Simulation summary

formula, case, method, remark, mean length of the bonds involved in the stretch [Å]
α-cristobalite SiO2(101) with 4.9 single silanols per nm², "band of the Si-O stretch of OH bonded to Si (mixed with the motion of the slab's own bonds; one mode per cell) at the reacting site before the step O-SiH2I* + H2O → O-SiH2(OH)* + HI (earlier: SiH2I2 binds at O-H and loses I as HI), 1.6 nm² cell", GGA-PBEsol, -, 1.635
(2×1) Si(001) with Cl termination everywhere else, "band of the antisymmetric As-Cl stretch of Cl bonded to As (one mode per cell) at the reacting site after the step AsCl3(g) → AsCl2* + Cl* (at the two atoms of one dimer (bare Si and bare Si)), 2.4 nm² per periodic cell", GGA-PBEsol, the product may have lower forms, 2.184